{"formula": "bare Co(0001)", "case": "C atom (bonded to 3 H and N; one of 4 alike) of intact adsorbed SiMe2(NMe2)2, coverage 1.19 per nm²", "xc": "r2SCAN on r2SCAN+rVV10 geometries", "remark": "the hole is probably overscreened in this small cell", "Bader charge of C (with the core hole, counting its charge) [e]": -0.81, "adsorbate's gain of Bader electrons with the core hole (which overstates the charge transfer)": 0.45}
{"formula": "SiHF2 adsorbed on Ir(111)", "xc": "rev-vdW-DF2", "shortest bond from adsorbate Si to surface Ir [Å]": 2.35, "longest F-Si bond length within the adsorbate [Å]": 1.62, "Si-H bond length within the adsorbate [Å]": 1.49}
{"formula": "amorphous AlF3", "case": "ligand transfer F* + Al(CH3)3 → CH3* + AlF(CH3)2, which hands CH3 to a top Al atom (originally bonded to 5 F), 1.39 nm² cell", "xc": "ωB97M-V//r2SCAN+rVV10", "remark": "r2SCAN+rVV10 missed its lab check on barriers; a higher saddle may lie on the way; one site of one small amorphous model", "activation barrier (from the adsorbed state) [eV]": 0.09, "transition-state energy (relative to the separated reactants) [eV]": -0.68, "reverse barrier (from the adsorbed products) [eV]": 0.83, "overall barrier (largest rise from any state to a later one, desorption included) [eV]": 1.25}
{"formula": "amorphous InGaZnO4 with 6.9 OH per nm²", "case": "etch step *Ga + *OH + HF(g) + NH3(g) → *Ga-F + H2O(g) + NH3(g) (HF turning OH into H2O, with NH3 as the proton's relay, with its F going to Ga), 1.16 nm² cell", "xc": "RPBE//r2SCAN+rVV10", "remark": "not checked against measurements; one patch of a glass that a learned potential made; the surface is metastable, as it has a lower form", "co-adsorption energy of both molecules before reaction (negative if bound) [eV]": -0.89, "reaction energy (from the separated reactants to the separated products) [eV]": -0.54, "reaction energy (from the separated reactants to the separated products, at the best site found) [eV]": -0.43}